Calculated properties

Compound	Case	Method	Remark	H–Hf bond length of the newly formed bond in the product [Å]
non-crystalline HfO2 with 6.7 surface OH groups per square nanometer	reaction C6H6N* + H2 → aniline + H* at a full inhibitor layer of aniline (bound by aniline + OH* → C6H6N* + H2O; 4.2 per nm²), 1.19 nm² cell	r²SCAN+rVV10	one patch of a glass that a learned potential made	1.91